Computed values

formula, system, method, remark, total energy relative to the ferroelectric orthorhombic phase (Pca21) [meV per formula unit]
"ZrO2, tetragonal, S.G. P42/nmc, cation sites 3.12% Si and 3.12% Ce", "0 GPa, Zr30SiCeO64 quasirandom supercell, single configuration", GGA-PBEsol, the same calculation in r2SCAN+rVV10 missed its lab check, -23.3
vanadium and nitrogen co-doped monoclinic ZrO2 (P21/c) with cation-site and anion-site dopant fractions of 6.25% and 3.12% respectively, "0 GPa, Zr30V2O62N2 quasirandom supercell, single configuration", r²SCAN, not checked against measurements, -49.8
monoclinic (P21/c) ZrO2 with Zn on 3.12% of the cation sites and Mo on 3.12% of the cation sites, "stress-free, one quasi-random Zr30ZnMoO64 cell", r²SCAN, not checked against measurements, -45.7
monoclinic (P21/c) Hf0.5Zr0.5O2 with La on 6.25% and Gd on 6.25% of cation sites and compensating vacancies on 3.12% of O sites, "0 GPa, Hf14Zr14La2Gd2O62 quasirandom supercell, single configuration", LDA, not checked against measurements, -5.0
"HfO2, tetragonal, S.G. P42/nmc, cation sites 3.12% Ba and 6.25% Ta", "0 GPa, Hf29Ta2BaO64 quasirandom supercell, single configuration", r²SCAN, "the same calculation in r2SCAN+rVV10 missed its lab check; the tetragonal cell is distorted, and is tetragonal only on average", 46.2
"germanium-doped Hf0.25Zr0.75O2, antipolar orthorhombic phase (Pbca), dopant concentration 3.12% of cation sites", "0 GPa, Zr24Hf7GeO64 quasirandom supercell, single configuration", GGA-PBEsol, not checked against measurements, 0.1
"P42/nmc-phase Hf0.5Zr0.5O2 with 6.25% Al and 6.25% Gd cation substitution, compensated by vacancies on 3.12% of the O sites", "0 GPa, Hf14Zr14Al2Gd2O62 quasirandom supercell, single configuration", GGA-PBEsol, "the same calculation in r2SCAN+rVV10 missed its lab check; the tetragonal cell is distorted, and is tetragonal only on average", -52.8
"Hf0.5Zr0.5O2, tetragonal, S.G. P42/nmc, cation sites 6.25% La and 6.25% P", "0 GPa, Hf14Zr14La2P2O64 quasirandom supercell, single configuration", r²SCAN, "the same calculation in r2SCAN+rVV10 missed its lab check; the polar phase is strongly distorted; a more distorted form of the stress-free polar phase is lower; the tetragonal cell is distorted, and is tetragonal only on average", -123.8
Hf0.75Zr0.25O2 in the orthorhombic Pbcn structure with 3.12% Ti substitution on the cation sublattice, "0 GPa, Hf23Zr8TiO64 quasirandom supercell, single configuration", LDA, not checked against measurements, 123.0
tetragonal (P42/nmc) ZrO2 with Sc on 12.5% of the cation sites and W on 6.25% of the cation sites, "stress-free, one quasi-random Zr26Sc4W2O64 cell", HSE06 on r2SCAN+rVV10 geometries, the same calculation in r2SCAN+rVV10 missed its lab check, -3.1
"antipolar orthorhombic (Pbca) ZrO2 with Al on 6.25% of the cation sites and compensating vacancies on 1.56% of the O sites, the dopants filling adjacent cation planes in turn normal to the polar phase's c axis", "no applied stress or strain, modeled with a Zr30Al2O63 cell", LDA, not checked against measurements, -1.6
nonpolar orthorhombic Pbcn polymorph of Hf0.5Zr0.5O2 at cation fractions of 3.12% Si and 3.12% Ce, "0 GPa, Hf15Zr15SiCeO64 quasirandom supercell, single configuration", HSE06 on r2SCAN+rVV10 geometries, not checked against measurements, 15.6
antipolar orthorhombic (Pbca) Hf0.5Zr0.5O2 with La on 6.25% of the cation sites and H on 3.12% of the anion sites, "stress-free, one quasi-random Hf15Zr15La2O62H2 cell", HSE06 on r2SCAN+rVV10 geometries, not checked against measurements, -3.9
"ZrO2, tetragonal, S.G. P42/nmc, cation sites 6.25% Ca and 6.25% W", "0 GPa, Zr28Ca2W2O64 quasirandom supercell, single configuration", r2SCAN+rVV10, this method missed its lab check, -7.6
"HfO2 + 6.25 at.% Y + 3.12 at.% W (cation basis), orthorhombic Pbca, antipolar", "0 GPa, Hf29Y2WO64 quasirandom supercell, single configuration", r²SCAN, not checked against measurements, -15.6
"Hf0.5Zr0.5O2 + 6.25 at.% Ca + 12.5 at.% Ta (cation basis), orthorhombic Pbca, antipolar", "0 GPa, Hf13Zr13Ta4Ca2O64 quasirandom supercell, single configuration", HSE06 on r2SCAN+rVV10 geometries, not checked against measurements, -7.9
yttrium- and hydrogen-doped tetragonal ZrO2 (space group P42/nmc) with Y on 3.12% of the cation sites and H on 1.56% of the anion sites, "0 GPa, Zr31YO63H quasirandom supercell, single configuration", HSE06 on r2SCAN+rVV10 geometries, the same calculation in r2SCAN+rVV10 missed its lab check, 29.8
"ZrO2, tetragonal, S.G. P42/nmc, cation sites 3.12% Ba and 6.25% Nb", "0 GPa, Zr29Nb2BaO64 quasirandom supercell, single configuration", HSE06 on r2SCAN+rVV10 geometries, the same calculation in r2SCAN+rVV10 missed its lab check, 16.2
nonpolar orthorhombic Pbcn polymorph of HfO2 at cation fractions of 9.38% Ga and 9.38% V, "0 GPa, Hf26Ga3V3O64 quasirandom supercell, single configuration", HSE06 on r2SCAN+rVV10 geometries, not checked against measurements, -42.6
monoclinic P21/c Hf0.5Zr0.5O2 co-doped with Ca (3.12%) and W (3.12%) on the cation sublattice, "0 GPa, Hf15Zr15CaWO64 quasirandom supercell, single configuration", r2SCAN+rVV10, not checked against measurements, -33.0
"P42/nmc tetragonal Hf0.25Zr0.75O2, Ba on 3.12% of cation sites, compensating O vacancies on 1.56% of O sites", "0 GPa, Zr24Hf7BaO63 quasirandom supercell, single configuration", GGA-PBEsol, the same calculation in r2SCAN+rVV10 missed its lab check, 26.2
antipolar orthorhombic (Pbca) ZrO2 with Se on 6.25% of the anion sites, "no applied stress or strain, modeled with a Zr32O60Se4 cell", r2SCAN+rVV10, not checked against measurements, 0.2
nonpolar orthorhombic Pbcn polymorph of HfO2 at cation fractions of 9.38% Y and 9.38% V, "0 GPa, Hf26Y3V3O64 quasirandom supercell, single configuration", r²SCAN, not checked against measurements, 4.9
"monoclinic Hf0.75Zr0.25O2, space group P21/c, doped with aluminum (12.5% of cation sites) and containing 3.12% compensating oxygen vacancies", "0 GPa, Hf21Zr7Al4O62 quasirandom supercell, single configuration", GGA-PBEsol, not checked against measurements, -61.4
"HfO2, tetragonal, S.G. P42/nmc, cation sites 6.25% Y and 6.25% P", "0 GPa, Hf28Y2P2O64 quasirandom supercell, single configuration", r²SCAN, "the same calculation in r2SCAN+rVV10 missed its lab check; the tetragonal cell is distorted, and is tetragonal only on average", -86.3
"Pbcn-phase Hf0.75Zr0.25O2 with Mg substituting 6.25% of the cations, compensated by O vacancies at 3.12% of O sites", "0 GPa, Hf23Zr7Mg2O62 quasirandom supercell, single configuration", r2SCAN+rVV10, not checked against measurements, 100.0
"monoclinic HfO2, space group P21/c, doped with chromium (12.5% of cation sites) and containing 3.12% compensating oxygen vacancies", "0 GPa, Hf28Cr4O62 quasirandom supercell, single configuration", GGA-PBEsol, not checked against measurements, -63.4
monoclinic P21/c HfO2 co-doped with Sr (3.12%) and W (3.12%) on the cation sublattice, "0 GPa, Hf30SrWO64 quasirandom supercell, single configuration", LDA, not checked against measurements, -40.7
monoclinic (P21/c) ZrO2 with Mg on 3.12% of the cation sites and Ta on 6.25% of the cation sites, "stress-free, one quasi-random Zr29Ta2MgO64 cell", HSE06 on r2SCAN+rVV10 geometries, not checked against measurements, -60.8
antipolar orthorhombic (Pbca) Hf0.5Zr0.5O2 with S on 6.25% of the anion sites, "0 GPa, Hf16Zr16O60S4 quasirandom supercell, single configuration", r2SCAN+rVV10, not checked against measurements, -15.5
"P42/nmc-phase HfO2 with 12.5% Y and 6.25% Ti cation substitution, compensated by vacancies on 3.12% of the O sites", "0 GPa, Hf26Y4Ti2O62 quasirandom supercell, single configuration", r2SCAN+rVV10, "this method missed its lab check; the polar phase is strongly distorted; the tetragonal cell is distorted, and is tetragonal only on average", -19.3
monoclinic P21/c Hf0.5Zr0.5O2 co-doped with Y (6.25%) and W (3.12%) on the cation sublattice, "0 GPa, Zr15Hf14Y2WO64 quasirandom supercell, single configuration", r2SCAN+rVV10, not checked against measurements, -30.4